bare α-quartz SiO2(0001), closed by siloxane bridges, etch step (*O)4Si + H2O(g) → (*O)3Si(OH) + *OH (H2O breaking the Si-O back bond), cell area 1.44 nm² by transition-state theory on RPBE//r²SCAN+rVV10 (remark: r2SCAN+rVV10 missed its lab check on barriers; a higher saddle may lie on the way) → common logarithm of the rate in s⁻¹ per empty site for crossing the barrier from the gas at 1 Torr and 25 °C -51.5, common logarithm of the rate in s⁻¹ per empty site for crossing the barrier from the gas at 1 Torr and 250 °C -28.8, common logarithm of the rate in s⁻¹ per empty site for crossing the barrier from the gas at 1 Torr and 600 °C -16.7
clean Si(001)-2×1, strained by +3.0% in its plane, reaction Si2H6(g) → SiH3* + SiH3* (dissociative adsorption; the two halves go to facing atoms of two dimer rows) at whichever two nearby dimer atoms give the lowest path (bare Si and bare Si), 2.51 nm² cell by transition-state theory on HSE06-D3(BJ)//r²SCAN+rVV10 (remark: r2SCAN+rVV10 missed its lab check on barriers; a bare dimer is flat rather than buckled in some state; a barrierless path may exist; a spin crossing wasn't calculated; its electronic state is in doubt; on this stretched face a flat dimer may be lower) → lg(r/s⁻¹) per free surface site, gas → TS, 1 Torr, 400 °C 3.2, lg(r/s⁻¹) per free surface site, gas → TS, 1 Torr, 600 °C 3.1, lg(r/s⁻¹) per free surface site, gas → TS, 1 Torr, 800 °C 3.1, lg(r/s⁻¹) per free surface site, gas → TS, 1 Torr, 1000 °C 3.1, log10 of the rate constant in s⁻¹ from the adsorbed state at 400 °C 8.2, log10 of the rate constant in s⁻¹ from the adsorbed state at 600 °C 9.3